Simulation summary

## amorphous In-Ga-Zn-O (In:Ga:Zn = 10:1:1), In atom (neighbours O at 2.08, 2.09, 2.09, 2.16 and 2.23 Å; nearest metal In at 3.14 Å), defect-free, quenched sample 4
HSE06 ΔSCF on r²SCAN geometries results
remark: not checked against measurements; a learned potential made the glass
In 3d BE shift vs. mean In BE of the defect-free film: -0.08 eV

## amorphous In-Ga-Zn-O (In:Ga:Zn = 2:1:1), In atom (with a share of the trapped electrons; neighbours O at 2.07, 2.11 and 2.20 Å; nearest metal Zn at 2.63 Å; 4.41 Å from the defect) at interstitial H (charge -1; as a hydroxyl; nearest metals In at 2.5 Å, Zn at 2.6 Å, Ga at 2.6 Å, In at 2.6 Å and In at 3.0 Å)
r²SCAN ΔSCF results
remark: not checked against measurements; a learned potential made the glass; it may ionize in a larger cell; metals trap two of the electrons, and in HSE06 such forms are almost never as stable as charge +1; includes a lasting rearrangement of the glass; without the cell's charged background, about 0.2 eV higher per unit of positive charge
In 3d BE shift vs. mean In BE of the defect-free film: -0.88 eV

## InGaZnO<sub>4</sub> (amorphous, low density, 5.53 g/cm³), In atom (neighbours O at 2.04, 2.09, 2.29 and 2.44 Å; H at 1.72 Å; nearest metal Zn at 3.12 Å; 1.72 Å from the defect) at an O vacancy holding two H (charge 0; as two H on metals; the missing O was bonded to 2 In and 1 Zn; nearest metals In at 2.0 Å, Zn at 2.1 Å, In at 2.1 Å, Zn at 3.6 Å and Zn at 3.6 Å)
LAK ΔSCF on r²SCAN geometries results
remark: not checked against measurements; a learned potential made the glass
In 3d BE shift vs. mean In BE of the defect-free film: -0.18 eV

## amorphous In-Ga-Zn-O (In:Ga:Zn = 2:1:2), In atom (neighbours O at 2.01, 2.06, 2.16 and 2.22 Å; nearest metal Zn at 3.02 Å; 2.54 Å from the defect) at an O vacancy (charge +2; the missing O was bonded to 3 In; nearest metals In at 2.5 Å, In at 2.5 Å, In at 2.5 Å, In at 3.3 Å and Zn at 3.4 Å)
HSE06 ΔSCF on r²SCAN geometries results
remark: not checked against measurements; a learned potential made the glass; includes a lasting rearrangement of the glass; without the cell's charged background, about 0.2 eV higher per unit of positive charge
In 3d BE shift vs. mean In BE of the defect-free film: 0.88 eV